First-principles data

PBEsol run on InGa₂Sc₃N₆ in Amm2, -2% biaxial strain in the (001) plane finished: theoretical band gap = 0.43 eV
HSE06 run on Cu2FeSiS4 in Pmn21, spins up-down-up-down finished: theoretical band gap = 2.13 eV
PBEsol+DMFT run on MnNi₂InN in P4/mmm finished: theoretical band gap = 0.00 eV
v2-sregTM run on Y₄SeO₂ in R3̄m, +1% biaxial strain in the (11-20) plane, other dimensions held finished: theoretical band gap = 0.00 eV
HSE06+D3 run on C6H8N10O10 in P-1, +0.5% biaxial strain in the (001) plane finished: theoretical band gap = 3.57 eV
HSE06 run on La2Cr3Si in P63/mmc, on the lattice of U2Cr3Si finished: theoretical band gap = 0.00 eV
r2SCAN+rVV10 run on YGaI2Cl2 in P-1, +1% biaxial strain in the (001) plane finished: theoretical band gap = 1.99 eV
B3LYP run on In₂Al₅GaTe₄S₄ in Cm, +3.6% biaxial strain in the (100) plane, other dimensions held finished: theoretical band gap = 1.31 eV
HISS run on Au₄Ni in I4/mmm, on the lattice of Pd4Ni finished: theoretical band gap = 0.00 eV
HSE06 run on Co₃Pt₄Cu₅ in P3m1 (remark: doubtful: the cell isn't fully relaxed) finished: theoretical band gap = 0.00 eV
r2SCAN+rVV10 run on Pb₂SiGe₂ in Cm finished: theoretical band gap = 0.00 eV
HSE06 run on CuS in P6₃/mmc finished: theoretical band gap = 0.00 eV
r2SCAN0 run on TlI-type SnS, -1% biaxial strain in the (010) plane finished: theoretical band gap = 1.22 eV [measured: unstrained SnS (Pnma): band gap 1.07 eV]
DD-r2SCANH run on C7H4BrNO in P21 finished: theoretical band gap = 5.10 eV
LDA run on ZrPt₂Se₆ in C2/m finished: theoretical band gap = 0.31 eV
HISS run on Lu2ZnNi2 in Immm, -4.5% uniaxial strain along [100] finished: theoretical band gap = 0.00 eV
GW (G0W0 from r2SCAN) run on C5H5BO4 in P21/c, +1.2% biaxial strain in the (001) plane finished: theoretical band gap = 5.39 eV
r2SCAN+D3(BJ) run on Cs6OSe2 in P-3m1, at 1 GPa finished: theoretical band gap = 2.42 eV
HSE06+D3 run on Zr₅SSe₉ in P3m1, at 1.5 GPa finished: theoretical band gap = 0.83 eV
HISS run on ScPtCo₂ in P4/mmm, spins up-up-down-down finished: theoretical band gap = 0.00 eV
HSE06+D3 run on C₆H₁₂N₂O₄ in P1̄, at 4 GPa finished: theoretical band gap = 4.71 eV
HSE06 run on Mo₂TaSe₂Te₄ in P3m1 finished: theoretical band gap = 0.00 eV
HSE06 run on Ag₃CuS₂ in I4₁/a, -1.6% biaxial strain in the (001) plane finished: theoretical band gap = 1.88 eV [measured: unstrained Ag3CuS2 (jalpaite, I41/amd): optical gap 1.05 eV (optical reflectance)]
MS1 run on GaBiS in C2/m finished: theoretical band gap = 0.21 eV